DFT results

single layer of SnS-type SnS, at +4% strain along the armchair axis with the other axis held, in a form with no polar shift, on the polar form's lattice by DFT-PBEsol (remark: not checked against measurements) → total-energy difference E − E(polar) 32.56 meV per 4-atom cell